Formula & Space group & System & Theory & Average volume per atom [A^3/atom] \\
\hline
CaMg₅Bi₃ & #194 & - & DFT (r2SCAN) & 26.5 \\
TlPr₂MnTe₅ & #12 & - & DFT (r2SCAN) & 36.0 \\
Ti₆CuGa & #139 & - & DFT (r2SCAN) & 16.1 \\
ScGa₂N₃ & #156 & - & DFT (r2SCAN) & 11.4 \\
LiCaP & #189 & - & DFT (r2SCAN) & 19.4 \\
CoAlCrO₄ & #74 & - & r2SCAN+U & 9.9 \\
Cu3BeO4 & P42/mmc & - & hybrid DFT (HSE06) & 9.8 \\
Mg₃Co₂Ru & #164 & - & DFT-PBEsol & 14.3 \\
La2Fe3Si4 & Cmcm & no spin & DFT (r2SCAN) & 17.0 \\
BaGa5Si3 & P21/m & - & DFT (r2SCAN) & 21.8 \\
NaReSiO₆ & #2 & - & DFT (r2SCAN) & 15.4 \\
MgMn₂Rh₂P₄ & #11 & - & r2SCAN+rVV10 & 14.3 \\